DFT results

a single Zn adatom at an A step (with a square microfacet) of Ir(111)
functional: RPBE
remark: the same calculation in r2SCAN+rVV10 missed its lab check on metal adatoms
adsorption energy at the base of the step, with respect to an isolated atom (negative means binding): -2.123 eV

single Cr adatom at a close-packed step of W(110)
functional: RPBE
remark: the same calculation in r2SCAN+rVV10 missed its lab check on metal adatoms; functionals disagree on its spin
adsorption energy at the base of the step, with respect to an isolated atom (negative means binding): -3.350 eV

a single Ag adatom at a B step (with a triangular microfacet) of Ti(0001)
functional: r2SCAN+rVV10
remark: this method missed its lab check on metal adatoms
adsorption energy at the base of the step, with respect to an isolated atom (negative means binding): -3.421 eV

single Ir adatom at a close-packed step of Pt(100)
functional: DFT-PBEsol
remark: the same calculation in r2SCAN+rVV10 missed its lab check on metal adatoms; the adatom is metastable, as it's lower once it enters or rearranges the surface; functionals disagree on its spin
adsorption energy at the base of the step, with respect to an isolated atom (negative means binding): -6.992 eV

single Sn atom adsorbed at an A-type, square-microfaceted step of Ru(0001)
functional: RPBE
remark: the same calculation in r2SCAN+rVV10 missed its lab check on metal adatoms
adsorption energy at the base of the step, with respect to an isolated atom (negative means binding): -4.766 eV

single Bi atom adsorbed at an A-type, square-microfaceted step of Zn(0001)
functional: r2SCAN+rVV10
remark: this method missed its lab check on metal adatoms
adsorption energy at the base of the step, with respect to an isolated atom (negative means binding): -3.086 eV

a single Mo adatom at a B step (with a triangular microfacet) of Ag(111)
functional: r2SCAN+rVV10
remark: this method missed its lab check on metal adatoms; the adatom is metastable, as it's lower once it enters or rearranges the surface
adsorption energy at the base of the step, with respect to an isolated atom (negative means binding): -2.640 eV

a single Mg adatom at a close-packed step of Ni(100)
functional: r2SCAN+rVV10
remark: this method missed its lab check on metal adatoms
adsorption energy at the base of the step, with respect to an isolated atom (negative means binding): -3.066 eV

adsorbed Mn monomer at a type-B step (triangular microfacet) on Os(0001)
functional: RPBE
remark: the same calculation in r2SCAN+rVV10 missed its lab check on metal adatoms
adsorption energy at the base of the step, with respect to an isolated atom (negative means binding): -3.607 eV

single Nb atom adsorbed at an A-type, square-microfaceted step of Al(111)
functional: r2SCAN+rVV10
remark: this method missed its lab check on metal adatoms; the adatom is metastable, as it's lower once it enters or rearranges the surface; functionals disagree on its spin
adsorption energy at the base of the step, with respect to an isolated atom (negative means binding): -5.155 eV